MgHf3Mn2 [P4/mmm] | DFT-r2SCAN | wavelength (dip in reflectance) 480 nm | reflectance (dip in reflectance) 51 %
SrAg4Al6 [P-6m2] | DFT-r2SCAN | wavelength (dip in reflectance) 480 nm | reflectance (dip in reflectance) 62 %
Se4 Y3 [C2/m] | r²SCAN+rVV10 | wavelength (dip in reflectance) 650 nm | reflectance (dip in reflectance) 11 %
Ga1 Ir2 La2 [C2/c] | DFT-r2SCAN | wavelength (dip in reflectance) 540 nm | reflectance (dip in reflectance) 47 %
Ag1 Ba1 Te2 [P4/nmm] | r²SCAN+rVV10 | wavelength (dip in reflectance) 640 nm | reflectance (dip in reflectance) 13 %
Y6FeAl2 [P-62m] | DFT-r2SCAN | wavelength (dip in reflectance) 520 nm | reflectance (dip in reflectance) 40 %
SrTiGe3 [P63/mmc] | DFT-r2SCAN | wavelength (dip in reflectance) 610 nm | reflectance (dip in reflectance) 46 %
ordered Sr0.5Ca1.5Pt [Pmc21] | DFT-r2SCAN | wavelength (dip in reflectance) 430 nm | reflectance (dip in reflectance) 26 %
B1 Ca1 Co2 P1 [I4mm] | DFT-r2SCAN | wavelength (dip in reflectance) 390 nm | reflectance (dip in reflectance) 33 %
Mo1 Sn1 V4 [P4/mmm] | DFT-r2SCAN | wavelength (dip in reflectance) 400 nm | reflectance (dip in reflectance) 53 %
Al5 Mg1 Pt1 [P4/mmm] | DFT-r2SCAN | wavelength (dip in reflectance) 720 nm | reflectance (dip in reflectance) 71 %
Ca1 In2 Mg2 Sr1 [P-3m1] | DFT-r2SCAN | wavelength (dip in reflectance) 490 nm | reflectance (dip in reflectance) 49 %
Cr1 Rh7 [Fm-3m] | DFT-r2SCAN | wavelength (dip in reflectance) 390 nm | reflectance (dip in reflectance) 70 %
Bi1 La1 Pd2 [Pmmn] | DFT-r2SCAN | wavelength (dip in reflectance) 440 nm | reflectance (dip in reflectance) 37 %
In2 Ni2 Zn1 [P-3m1] | DFT-r2SCAN | wavelength (dip in reflectance) 690 nm | reflectance (dip in reflectance) 46 %
Ag1 Ca4 Cu1 N2 [Amm2] | DFT-r2SCAN | wavelength (dip in reflectance) 530 nm | reflectance (dip in reflectance) 41 %
Al6 Ni5 Zn1 [Cmmm] | DFT-r2SCAN | wavelength (dip in reflectance) 740 nm | reflectance (dip in reflectance) 39 %
Li1 O4 Ti2 [P2/m] | r²SCAN+U | wavelength (dip in reflectance) 660 nm | reflectance (dip in reflectance) 7 %
Re1 Ti2 Zn1 [P4/mmm] | DFT-r2SCAN | wavelength (dip in reflectance) 540 nm | reflectance (dip in reflectance) 48 %
Hf1 Mg2 N4 Ta1 [P2/m] | DFT-r2SCAN | wavelength (dip in reflectance) 630 nm | reflectance (dip in reflectance) 7 %
Ca1 Ge1 Pd1 [Pnma] | DFT-r2SCAN | wavelength (dip in reflectance) 520 nm | reflectance (dip in reflectance) 31 %
Au3 Cu1 Ga4 Sr2 [P-4m2] | DFT-r2SCAN | wavelength (dip in reflectance) 740 nm | reflectance (dip in reflectance) 64 %
Ba1 Ca2 Mg2 [P4/mbm] | DFT-r2SCAN | wavelength (dip in reflectance) 420 nm | reflectance (dip in reflectance) 46 %
Ge3 Te5 Y8 [R-3m] | r²SCAN+rVV10 | wavelength (dip in reflectance) 430 nm | reflectance (dip in reflectance) 30 %
Ga1 Ni1 Sr1 Zn2 [P4/mmm] | DFT-r2SCAN | wavelength (dip in reflectance) 740 nm | reflectance (dip in reflectance) 42 %
NiGe [P6/mmm] | DFT-r2SCAN | wavelength (dip in reflectance) 400 nm | reflectance (dip in reflectance) 33 %
Y2PdAg [Fm-3m] | DFT-r2SCAN | wavelength (dip in reflectance) 420 nm | reflectance (dip in reflectance) 24 %
Hf1 Rh1 Ru1 Sc1 [F-43m] | DFT-r2SCAN | wavelength (dip in reflectance) 420 nm | reflectance (dip in reflectance) 36 %
Au2 P4 Sr3 [C2/m] | DFT-r2SCAN | wavelength (dip in reflectance) 400 nm | reflectance (dip in reflectance) 34 %
Li8 Pb3 [R-3m] | DFT-r2SCAN | wavelength (dip in reflectance) 540 nm | reflectance (dip in reflectance) 30 %
Mg1 Pt4 Y2 Zn3 [P-4m2] | DFT-r2SCAN | wavelength (dip in reflectance) 420 nm | reflectance (dip in reflectance) 41 %
B2 Ir5 Mg2 Mo1 [P4/mbm] | DFT-r2SCAN | wavelength (dip in reflectance) 580 nm | reflectance (dip in reflectance) 48 %